First-principles data

AgPtCa₄ [C2/c, No. 15] by PET-OMat-S (machine-learned potential) -> lowest optical phonon at the zone centre (negative if imaginary) 33.96 cm⁻¹
Lu3C2 [P-3m1], on the lattice of Sc3C2 by PET-MAD-S 1.6 (machine-learned potential) (remark: doubtful: it relaxed to a cell whose proportions differ from the given one's by over 8%) -> elastic constant C44 64.28 GPa, Poisson's ratio (Hill average) 0.292, longitudinal speed of sound in a polycrystal 4.145 km/s, transverse speed of sound in a polycrystal 2.246 km/s, elastic Debye temperature 299.4 K
Zn₄Ru₂Y₃ [C2/m, No. 12], (001) plane strained biaxially by +1% by DFT (PBEsol) -> density of states within about 0.2 eV of the Fermi level 0.558 states/eV per atom, energy relative to the unstrained cell 1.423 meV/atom, mean in-plane stress, positive in tension 1.221 GPa
Bi₄AuPd₅ [Immm, No. 71], P = 8 GPa by r2SCAN meta-GGA -> longest distance from Pd to its first shell of neighbours 2.845 Å, change in volume -6.476 %
CrRhNi2 [F222], -2.4% biaxial strain in the (001) plane by DFT (PBEsol) (remark: doubtful: it relaxed to a cell whose proportions differ from the given one's by over 8%) -> volume 11 Å³/atom
ZnSb₂O₆ [P3̄1m, No. 162] by DFT (PBEsol) -> lowest optical phonon at the zone centre (negative if imaginary) 111.0 cm⁻¹
VZrTiTe₆ [Cm, No. 8] by DFT-LDA -> density of states within about 0.2 eV of the Fermi level 0.710 states/eV per atom, spin polarisation near the Fermi level 50.13 %, largest spin moment on one atom 1.240 μB
Ga₃Rh₄Mg [Cmmm, No. 65] by DFT (PBEsol) -> energy of formation -0.7 eV/atom
WSnO4 [Pnna], +4.5% shear strain between [001] and [100] by r2SCAN meta-GGA -> mean electron mass 1.03 m_e
Na4Ag2I5Cl [C2/m] by AM05 -> hole mass (harmonic mean over directions) 0.731 m_e
Au₃Li₂Gd [P4/mmm, No. 123] by DFT (PBEsol) -> bulk modulus 69 GPa
PbGeSi [P3̄m1, No. 164], (0001) plane strained biaxially by +2.4% by r2SCAN meta-GGA -> density of states within about 0.2 eV of the Fermi level 0.474 states/eV per atom, mean in-plane stress, positive in tension 1.694 GPa
rhodochrosite (MnCO3) [R-3c], -1% uniaxial strain along [0001] by DFT (PBEsol) -> largest spin moment on one atom 4.448 μB, energy relative to the unstrained cell 0.373 meV/atom, uniaxial stress, positive in tension -0.872 GPa; vs observed: unstrained MnCO3 (calcite, R-3c): ordered moment = 5 μB (for Mn)
PdNi3 [Imm2], spins ferromagnetic by r2SCAN meta-GGA -> density of states within about 0.4 eV of the Fermi level 1.193 states/eV per atom, spin polarisation near the Fermi level -76.16 %, largest spin moment on one atom 0.815 μB
Sr2Pd4Si3 [I-4m2] by PET-OMat-S (machine-learned potential) -> bulk modulus 81 GPa
Li₂PdY₃ [P4/mmm, No. 123] by WC (remark: doubtful: it includes the strain energy of another functional's geometry) -> energy of formation -0.2 eV/atom
Ca2YPt2PdGa3 [Amm2], at 3 GPa by HSE06 hybrid DFT -> calculated band gap 0.0 eV
inverse perovskite Sr₃GeO [Pnma, No. 62] by MN12-SX -> calculated band gap 0.8 eV
TaHf₃N [Pm3̄m, No. 221] by PET-OMat-S (machine-learned potential) -> shear modulus (Hill average) 94.10 GPa, Young's modulus (Hill average) 237.5 GPa, elastic constant C11 268.3 GPa, elastic constant C12 115.4 GPa, elastic constant C44 108.1 GPa, Poisson's ratio (Hill average) 0.262
PtGe₄S₃Te₂ [I4mm, No. 107] by r2SCAN meta-GGA -> density of states within about 0.2 eV of the Fermi level 0.315 states/eV per atom
K₂O [P4₂/mnm, No. 136] by TM (remark: doubtful: it includes the strain energy of another functional's geometry) -> energy of formation -1.0 eV/atom; vs observed: K2O (anti-fluorite, Fm-3m): formation enthalpy = -86.4 kcal/mol (298 K)
Ti₂TaO₆ [P3̄1m, No. 162], 67% unlike-species pairs, P3̄1m ordering by HSE06 hybrid DFT -> net moment 0.1 μB/atom
Pd₃S [Cmcm, No. 63], uniaxial strain ∥ [100]: -3% by DFT (PBEsol) -> volume 15 Å³/atom
YLu2NbO7 [Cmcm] by DFT (PBEsol) -> hole mass (harmonic mean over directions) 2.404 m_e
Al2SnO5 [Pnnm] by SCAN -> hole mass (harmonic mean over directions) 2.409 m_e
CaV2O5 [Pmmn] by HSE06 hybrid DFT (remark: not the ground state) -> largest spin moment on one atom 1.010 μB
CuCd₇ [Cmmm, No. 65] by HSE06 hybrid DFT -> energy of formation 0.0 eV/atom
CoIr₇ [Fm3̄m, No. 225] by WC -> net moment 0.0 μB/atom
Ca6Cd2N [Fm-3m], +0.5% biaxial strain in the (111) plane by HSE06 hybrid DFT -> density of states within about 0.2 eV of the Fermi level 0.577 states/eV per atom, energy relative to the unstrained cell 0.319 meV/atom, mean in-plane stress, positive in tension 0.351 GPa
AlCu₃Co₄ [Cm, No. 8] by r2SCAN meta-GGA -> net moment 0.8 μB/atom
PdBa₂Te [R3̄m, No. 166] by MACE-MPA-0 (machine-learned potential) -> bulk modulus 27 GPa
Na₂CsAsSe₄ [I4̄2m, No. 121] by HSE06 hybrid DFT -> calculated band gap 2.4 eV